## MgGe2As2S2 (space group P-3m1)
a calculation of masses (PBEsol's bands fitted to HSE06's, without spin-orbit coupling) results
assured conduction-band density of states effective mass at the HSE06 level: 1.29 m₀
limited density-of-states mass m$_{d}$ for electrons with the HSE06 hybrid functional: 1.29 m₀

## Zn$_{2}$GeSe$_{4}$ (space group I$\bar{4}$2m)
a calculation of masses (PBEsol's bands fitted to HSE06's, with spin-orbit coupling) results
assured conduction-band density of states effective mass at the HSE06 level: 0.24 m₀

## beta-SnS (space group Cmcm)
a calculation of masses (PBEsol's bands fitted to HSE06's, without spin-orbit coupling) results
assured conduction-band density of states effective mass at the HSE06 level: 0.37 m₀

## CaCd$_{2}$P$_{2}$ (space group P$\bar{3}$m1)
HSE results
assured conduction-band density of states effective mass at the HSE06 level: 0.14 m₀
valence band complexity factor N$_{v}$*K* from HSE06: 1.3
m*$_{DOS}$,h (HSE06): 0.69 m₀
smallest eigenvalue of the HSE06 hole effective mass tensor: 0.52 m₀
HSE06 hole effective mass along the heaviest direction: 0.60 m₀
min[E$_{VB1}$(k) − E$_{VB2}$(k)] for the top two valence bands near the VBM (HSE06): 0.02 eV